{"compound": "rhombohedral BTO", "system": "+0.8% equibiaxial strain in (11-20)", "method": "DFT-r2SCAN", "strain normal to the (11-20) plane [%]": -0.301}
{"compound": "Ni6Zn2C", "space_group": "#225", "method": "PET-OMat-S (machine-learned potential)", "remark": "without LO-TO splitting", "top optical phonon [cm-1]": 657}
{"compound": "Mg3HgO4", "space_group": "P3m1", "method": "SevenNet-l3i5+D3(BJ) (machine-learned potential)", "remark": "without LO-TO splitting", "top optical phonon [cm-1]": 596}
{"compound": "V6CuAu", "space_group": "#200", "method": "optB88-vdW", "spin polarisation near the Fermi level [%]": 16.37, "largest spin moment on one atom [μB]": 0.265}
{"compound": "WRu5Si4", "space_group": "P4/mmm", "method": "BEEF-vdW", "remark": "doubtful", "density of states within about 0.2 eV of the Fermi level [states/eV per atom]": 0.271}
{"compound": "KHTe", "space_group": "P21/m", "method": "DFT-PBEsol", "mean distance from the K site to its 10 nearest neighbours [Å]": 3.448}
{"compound": "Pb4SSe3", "space_group": "R-3m", "method": "PET-OMat-S (machine-learned potential)", "energy of formation [eV/atom]": -0.56}
{"compound": "YScPdCu", "space_group": "#216", "method": "DFT-PBEsol", "bulk modulus [GPa]": 98}
{"compound": "Sn2PtS6", "space_group": "#164", "method": "rev-vdW-DF2", "lowest optical phonon at the zone centre (negative if imaginary) [cm⁻¹]": 25.01}
{"compound": "silicon carbide (SiC)", "space_group": "#156", "system": "-1.5% equibiaxial strain in (11-20)", "method": "BEEF-vdW", "lowest optical phonon at the zone centre (negative if imaginary) [cm⁻¹]": 166.2}
{"compound": "AlInS2Se", "space_group": "#9", "method": "DFT-PBEsol", "mean electronic relative permittivity": 5.307, "long-wavelength refractive index (mean over directions)": 2.304}
{"compound": "TiNbMoGa", "space_group": "#35", "method": "DFT-r2SCAN", "density of states within about 0.4 eV of the Fermi level [states/eV per atom]": 0.478}
{"compound": "ZrNi5As", "space_group": "#123", "method": "DFT-r2SCAN", "density [g/cm³]": 8.348, "mean distance to the nearest neighbour [Å]": 2.426, "lattice constant a [Å]": 3.732, "lattice constant c [Å]": 6.563, "mean distance from the Ni site to its first shell of neighbours [Å]": 2.611}
{"compound": "Hf2TaN", "space_group": "Cmmm", "method": "optB86b-vdW", "density of states within about 0.2 eV of the Fermi level [states/eV per atom]": 0.436}
{"compound": "Zr4AlGe", "space_group": "#97", "method": "DFT-PBEsol", "bulk modulus [GPa]": 117}
{"compound": "Rb2KInBr4", "space_group": "#10", "system": "+1% strain applied along the [001] axis", "method": "DFT-r2SCAN", "volume [Å³/atom]": 39.0}
{"compound": "Sc4AgAl3", "space_group": "Pmmm", "method": "DFT-PBEsol", "elastic Debye temperature [K]": 391.9}
{"compound": "CsK2Br3", "space_group": "#139", "method": "rSCAN", "mean electron mass [m_e]": 0.39}
{"compound": "Ag2CdGeSeTe3", "space_group": "#8", "method": "SG4", "lowest optical phonon at the zone centre (negative if imaginary) [cm⁻¹]": 22.97}
{"compound": "Mg3O2Se", "space_group": "#9", "method": "SCAN+rVV10", "energy of formation [eV/atom]": -2.33}
{"compound": "Al2SnTe", "space_group": "#122", "method": "GAM", "bulk modulus [GPa]": 36}
{"compound": "Pb2SnI6", "space_group": "#166", "method": "DFT (LDA)", "energy of formation [eV/atom]": -0.93}
{"compound": "InGa5P3Sb3", "space_group": "#156", "method": "PET-OMat-S (machine-learned potential)", "bulk modulus [GPa]": 51}
{"compound": "BeZn4STe4", "space_group": "#82", "method": "r2SCAN+D3(BJ)", "energy of formation [eV/atom]": -0.60}
{"compound": "MnPtNi4", "space_group": "Cmmm", "system": "+1.5% uniaxial strain along [100], other dimensions held", "method": "SevenNet-l3i5 (machine-learned potential)", "lowest optical phonon at the zone centre (negative if imaginary) [cm⁻¹]": 115.6}
{"compound": "Zr2AlN", "space_group": "#166", "method": "DFT-PBEsol", "energy of formation [eV/atom]": -1.16}
{"compound": "Sr2Sc2O2S3", "space_group": "#12", "method": "DFT-PBEsol", "volume [Å³/atom]": 19.2}
{"compound": "TiSnS2Se2", "space_group": "#6", "system": "at p = 6 GPa", "method": "r2SCAN+D3(BJ)", "remark": "without LO-TO splitting", "top optical phonon [cm-1]": 354}
{"compound": "LaPdGeC", "space_group": "#129", "method": "DFT-PBEsol", "lowest optical phonon at the zone centre (negative if imaginary) [cm⁻¹]": 85.72, "resistivity from phonons at 300 K (in the basal plane) [μΩ cm]": 49.93, "resistivity from phonons at 300 K (along c) [μΩ cm]": 40.82, "electron-phonon coupling constant λ": 0.643, "electrons' mean free path at 300 K [nm]": 4.337}
{"compound": "ZrSn2S3Se3", "space_group": "#156", "system": "+0.75% strain applied along the [11-20] axis", "method": "rVV10", "lowest optical phonon at the zone centre (negative if imaginary) [cm⁻¹]": 21.59}
{"compound": "LiK2BiCl6", "space_group": "#146", "method": "DFT-PBEsol", "static permittivity": 14.7}
{"compound": "Li2HfZnIn2", "space_group": "#107", "method": "HISS", "density of states within about 0.4 eV of the Fermi level [states/eV per atom]": 0.282, "energy of mixing from Li2HfZn3 and Li2HfIn3 in the P4/mmm structure [meV/atom]": -10.07}